Computed values

The (100) face of Ti2Cu intermetallic (I4/mmm, no. 139) (7.2 Å slab) was studied in LDA, where its density of states within about 0.2 eV of the Fermi energy equals 1.225 states/eV per atom.
The (10-10) face of wurtzite SiGe (film thickness: 6.8 Å, termination: H) was studied in HSE06@PBE, where its CBM depth below vacuum equals 3.20 eV.
Within PBE, indium gallium aluminum antimonide (In2GaAl3Sb6) (C2, no. 5) is found to have a mass per unit volume of 4.788 g cm⁻³, an average nearest-neighbor distance ⟨d_NN⟩ of 2.722 Å, a length of lattice vector a of 14.21 Å, a b-axis lattice constant of 6.352 Å, a unit cell dimension c of 8.999 Å and a lattice angle β of the conventional cell of 108.4 degrees.
The (100) surface of LaTiSi2 (Pmn21) (9.3 Å film) was studied in LDA (remark: doubtful: it includes the strain energy of another functional's geometry), where its γ_surf equals 1.35 J m⁻².
Within PBEsol, SnHfSiO6 (P2) is found to have a mass per unit volume of 3.889 g cm⁻³, an average nearest-neighbor distance ⟨d_NN⟩ of 1.760 Å, a length of lattice vector a of 5.598 Å, a b-axis lattice constant of 6.311 Å, a unit cell dimension c of 5.704 Å and a lattice angle β of the conventional cell of 116.8 degrees.
The (11-20) face of ilmenite-type potassium metaantimonate (8.1 Å slab) was studied in PBE (remark: doubtful: it includes the strain energy of another functional's geometry), where its γ_surf equals 0.59 J m⁻².
In the lab, Si3N4 (phase not stated) shows a mean surface energy of 1.8 J/m² (clean powder surface). Within PBE+D3(BJ), the (0001) face of β-trisilicon tetranitride (P63/m, no. 176) (4.4 Å slab) (remark: doubtful: it includes the strain energy of another functional's geometry) is found to have a γ_surf of 3.14 J m⁻².
Within r²SCAN, the (100) face of lanthanum yttrium oxide (La4Y2O9) (C2/m, no. 12) (13.5 Å slab) is found to have a CBM depth below vacuum of 1.84 eV.
A film, in (100) orientation, of WGeSi (~8 Å thick) was studied in PBEsol, where its length of lattice vector a equals 3.256 Å, its b-axis lattice constant equals 8.016 Å, its average nearest-neighbor distance ⟨d_NN⟩ equals 2.579 Å and its thickness between the outermost atoms equals 6.681 Å.
The (110) face of silver selenide (AgSe) (F-43m, no. 216) (8.3 Å slab) was studied in PBEsol, where its density of states within about 0.2 eV of the Fermi energy equals 0.895 states/eV per atom.
The neutral B vacancy (V_B) in SrAl2B2O7 (R32, no. 155) (supercell of 36 atoms) was studied in PBEsol (remark: doubtful), where its largest local magnetic moment (spin contribution) equals 0.778 μB.
Within PBE, an isolated sheet of tungsten molybdenum oxide (WMoO6) (Pmc21, no. 26) (1L nanosheet) (remark: doubtful) is found to have a CBM depth below vacuum of 7.67 eV.
Within PBE, the (110) face of monoclinic indium digermanate (15.9 Å slab) is found to have a CBM depth below vacuum of 5.88 eV.
Within PBEsol, the (10-10) face of potassium silver bromide (KAgBr2) (P-3m1, no. 164) (3.7 Å slab) is found to have a calculated min. direct gap of 2.391 eV.
Within vdW-DF2, a substitutional Bi impurity at the W site (Bi_W) in niobium tungsten molybdenum selenide (NbW2MoSe8) (P-6m2, no. 187) (doped with 12.5% bismuth) is found to have a density of states within about 0.4 eV of the Fermi energy of 0.331 states/eV per atom.
The (010) face of lead sulphite (P21/m, no. 11) (5.4 Å slab) was studied in HSE06@PBE, where its IP equals 6.93 eV.